Calculated properties

Nb₂Tl₅S₄Br₉ (C2/m, no. 12), substitutional In impurity at the Tl site (6-fold site), 1 in 10
functional: optB88-vdW
remark: doubtful: it includes the strain energy of another functional's geometry
substitution energy: 0.30 eV

NaAlSi (P4/nmm, no. 129), substitutional Zn impurity at the Si site, 1 in 8
functional: r2SCAN meta-GGA
substitution energy: 0.96 eV

Ru2Ir3Zn (P4/mmm), (110) surface, 3.8 Å film
functional: HSEsol
calculated electronic band gap: 0.00 eV

NbCoP(100) slab (Pnma, no. 62), 6.1 Å film
functional: HSEsol
remark: doubtful
vacuum work function: 4.71 eV

Hf2Au3 (P4/nmm), (001) surface, 14.9 Å film
functional: DFT-LDA
vacuum work function: 4.10 eV

Cd3Hg2Te5 (Cm)
functional: HSE06 hybrid DFT
calculated largest spacing between adjacent energy levels near the Fermi level: 0.772 eV
calculated HOMO-LUMO energy gap ΔEHL: 0.772 eV

In₂Al₃PSb₄ (Imm2, no. 44), neutral missing Al atom (site 2 of 3), 50-atom cell, from the pure elements
functional: r²SCAN+D4
remark: doubtful: it includes the strain energy of another functional's geometry
energy of formation: 3.25 eV

PdPtNi2Ge2 (P4mm), Au substituting for Pd, 1 in 4
functional: WC
remark: doubtful: it includes the strain energy of another functional's geometry
substitution energy: 1.45 eV

AgCu₃In(001) slab (P1̄, no. 2), 18.2 Å film
functional: DFT (PBEsol)
mean density of states in a window of roughly ±0.2 eV centred on EF: 0.324 states/eV per atom

NbAsO5 (P4/n), (100) surface, 9.9 Å film
functional: r2SCAN meta-GGA
surface energy per unit area: 1.22 J/m²

InAl₄N₅(100) slab (I4̄, no. 82), 10.6 Å film
functional: HSE06 hybrid DFT
mean nearest-neighbour (NN) spacing: 1.881 Å
vertical distance between the film's topmost and bottommost nuclei: 10.08 Å
minimum distance between any two atoms: 1.813 Å

Sn₃Ge₇Si₆ (Cm, no. 8), substitutional Al impurity at the Ge site (site 2 of 7), 1 in 14
functional: MACE-MPA-0 (machine-learned potential)
substitution energy: 0.39 eV